TASK run on a Si vacancy near the interface of HfSiO4 on Si(001), 8.6 Å into the Si from interface 1, the upper (001) face of Si against HfSiO4, at a site bonded to 4 Si (remark: one site in one model; one charge is only metastable; the same calculation in HSE06 missed its lab check) finished: ε(+1/0) − E_VBM, Si = -0.19 eV
r2SCAN run on vacancy on an O site with N incorporated, near the interface of SiO₂ on Si(001) (structure model 2), z = 0.8 Å into Si, with z = 0 at interface 1 (remark: one site in one model; includes a wider rearrangement of the stack; its depth differs with its charge; the same calculation in HSE06 missed its lab check) finished: ε(+1/0) − E_VBM, Si = 0.25 eV